Calculations on a vanadium-on-Ta substitution (site 1 of 5) in Ta5NbC3 (Cm) (5% V) with DFT (r2SCAN) yield a density of states within about 0.4 eV of the Fermi level of 0.276 states/eV per atom.

With DFT (PBEsol), we obtain for the point defect Hf_Nb (site 2 of 3) in ordered NbAs0.25P0.75 (C2) (12.5% Hf) (remark: doubtful) a density of states within about 0.4 eV of the Fermi level of 0.369 states/eV per atom.

Calculations on an orthorhombic ZnGeN2(100) slab (11.0 Å film) with optB88-vdW yield an ionization energy of 5.79 eV.

With HSE06@PBE, we obtain for an ordered Sn0.5Si0.5O2(100) slab (Pmn21) (7.4 Å film) an electron affinity of 5.61 eV.

With AM05, we obtain for the point defect Si_C (q = 0) (next to 3 Si and 1 W) in WSiC2 (P63mc) (32-atom cell, from the pure elements) (remark: doubtful: it includes the strain energy of another functional's geometry) a formation energy of 1.92 eV.

Calculations on the (110) surface of RuGe (Pm-3m) (17.0 Å film) with hybrid DFT (HSE06) (remark: doubtful: the k-mesh, or the interpolation on it, may be too coarse) yield a work function of 4.86 eV.

With MS2, we obtain for ordered Ga0.2Al0.8P (I-4) a calculated widest gap near the Fermi level of 2.021 eV and a calculated gap between filled and empty levels of 2.021 eV.

With DFT (PBE), we obtain for the (0001) surface of NbC (P63/mmc) (8.9 Å film) a mean distance to the nearest neighbour of 2.102 Å, a distance between the film's outermost nuclei of 6.719 Å and a shortest distance between two atoms of 2.057 Å.

With HSE06@PBE, we obtain for an ordered Ga0.5Al0.5BN2(010) slab (Cm) (7.1 Å film) a calculated smallest direct gap of 3.352 eV.

With DFT (PBEsol), we obtain for the point defect Br_Se in ordered PbS0.5Se0.25Te0.25 (R3m) (1 in 4) (remark: doubtful: it includes the strain energy of another functional's geometry) a substitution energy of 0.00 eV.

Calculations on SnHf3O8 (P3m1) with DFT (PBEsol) yield a lattice constant a of 6.306 Å, a lattice constant c of 10.29 Å, a density of 3.665 g/cm³, a mean distance to the nearest neighbour of 1.928 Å and a mean distance from Hf to its 4 nearest neighbours of 1.930 Å.

With PBE+D2, we obtain for a two-dimensional structure of ordered In0.5Ga0.5S (P3m1) (3 layers) (remark: doubtful) an ionization energy of 5.75 eV.

With DFT (PBEsol), we obtain for a slab model of the (001) surface of CaCl2 (about 10 Å thick) an ionization energy of 6.78 eV.

With DFT (PBE), we obtain for a Si3CGe2(100) slab (I-4m2) (7.2 Å film) a density of states within about 0.2 eV of the Fermi level of 0.230 states/eV per atom.

Calculations on Zn substituting for Ga (4-fold site) in InGa2AlO6 (Cm) (1 in 8) with DFT (PBEsol) yield a substitution energy of 2.88 eV.

With DFT (PBE), we obtain for the point defect In_Sn (next to 3 Co and 3 Cu) in CoAuCu2Sn4 (P3m1) (6.25% In) a lattice constant a of 4.128 Å, a lattice constant c of 10.66 Å, a mean distance from the doped site to its 6 nearest neighbours of 2.731 Å and a change in volume per atom of 0.100 %.

Calculations on a CdTe(110) slab (4.7 Å film) with DFT (PBE) yield a mean distance to the nearest neighbour of 2.774 Å, a distance between the film's outermost nuclei of 2.830 Å and a shortest distance between two atoms of 2.774 Å.

With DFT (r2SCAN), we obtain for the (001) surface of MnP-type NiSi (Pnma) (8.4 Å film) (remark: doubtful: it includes the strain energy of another functional's geometry) a surface energy of 2.07 J/m2.

Calculations on CoCuAs4 (P-1) with DFT (PBE) yield a formation energy of -0.07 eV/atom.

Calculations on the point defect Sb_Se (site 1 of 5) in ordered Hf0.6Zr0.4Se2 (P-3m1) (1 in 30) with DFT (r2SCAN) (remark: doubtful: it includes the strain energy of another functional's geometry) yield a substitution energy of 3.01 eV.

With PBE+D3, we obtain for a two-dimensional structure of ordered BiSbSe1.5Te1.5 (Cm) (1 layer) (remark: doubtful) a hole mass (harmonic mean over directions) of 0.602 m_e.

With DFT (r2SCAN), we obtain for a slab model of the (010) surface of FeB (about 7 Å thick) a density of states within about 0.2 eV of the Fermi level of 0.509 states/eV per atom, a spin polarisation near the Fermi level of -54.84 % and a largest spin moment on one atom of 2.177 μB.

Calculations on a CsI(001) slab (Fm-3m) (7.6 Å film) with DFT (PBE) yield an ionization energy of 5.43 eV. Experimentally, CsI (Pm-3m) has an ionisation energy of 6.45 eV (photoelectric threshold).

With DFT (PBEsol), we obtain for an ordered In0.75Ga0.25As0.5Sb0.5(010) slab (Cm) (6.6 Å film) a surface energy of 0.53 J/m2.

Calculations on the point defect O_i (q = 0) in α-AgGaO2 (28-atom cell) with PBEsol+D3 yield a net spin moment of the cell of 2 μB and a largest spin moment on one atom of 0.415 μB.

With PBE+D3(BJ), we obtain for the point defect S_Se (q = 0) (site 3 of 3) in ordered InSe0.75S0.25 (P3m1) (32-atom cell, from the pure elements) a formation energy of -0.25 eV.

With DFT (PBE), we obtain for the point defect Cr_Ni (q = 0) in Ti4CrFe2Ni (R3m) (32-atom cell) a mean outward shift of the defect site's first shell of neighbours of -0.001 Å and a largest shift of a host atom of 0.012 Å.

Calculations on the (110) surface of MoNiSi (F-43m) (9.9 Å film) with DFT (PBE) yield a work function of 4.76 eV.

Calculations on an ordered Sn0.5Ge0.5Se0.5Te0.5(11-20) slab (R3m) (4.2 Å film) with DFT-LDA yield a calculated smallest direct gap of 0.915 eV.

With DFT (PBE), we obtain for the point defect Mg_Y (site 2 of 2) in C-type Y2O3 (1 in 16) a lattice constant a of 10.62 Å, a mean distance from the doped site to its 6 nearest neighbours of 2.236 Å and a change in volume per atom of -1.132 %.

With MACE-MPA-0+D3(BJ) (machine-learned potential), we obtain for AlIn2Ga3N6 (Cm) a longitudinal speed of sound in a polycrystal of 6.618 km/s, a transverse speed of sound in a polycrystal of 3.706 km/s and an elastic Debye temperature of 529.0 K.

With PET-MAD-S 1.6+D3(BJ) (machine-learned potential), we obtain for In2GaAlP4 (P3m1) a formation energy of -0.45 eV/atom.